Simulation summary

K2O4U (space group I4/mmm), (100) in-plane biaxial strain of +1% by AK13 → average high-frequency dielectric constant 3.487, mean long-wavelength refractive index 1.867
O2Si (space group I41/amd) by r2SCAN+D3(BJ) → average high-frequency dielectric constant 1.819, mean long-wavelength refractive index 1.349, birefringence (n_e − n_o) -0.002 [measured: O2Si (amorphous): electronic permittivity 2.1; O2Si (phase not stated): size of the birefringence 0.009; O2Si (quartz, P3121): refractive index 1.553 (at 589.3 nm, 293 K)]
AsHInNa (space group P63mc) by EV93 → average high-frequency dielectric constant 7.351, mean long-wavelength refractive index 2.711
BCsF2H2 (space group P-4m2), Pmm2 configuration, 67% heteroatomic pairs by DFT (PBEsol) → average high-frequency dielectric constant 2.128, mean long-wavelength refractive index 1.459, birefringence (n_e − n_o) -0.004
Al2BAs3 (space group Imm2), +1.5% shear strain between [001] and [100] by DFT (PBEsol) (remark: doubtful) → average high-frequency dielectric constant 10.85, mean long-wavelength refractive index 3.293
MgCd2ZnTe4 (space group P-42m) by GAM (remark: doubtful) → average high-frequency dielectric constant 7.971, mean long-wavelength refractive index 2.823
NaLi2AcP2 (space group P-3m1) by DFT (PBEsol) (remark: doubtful) → average high-frequency dielectric constant 10.29, mean long-wavelength refractive index 3.208
C8H6IN (space group P-1) by SOGGA11 → average high-frequency dielectric constant 2.774, mean long-wavelength refractive index 1.665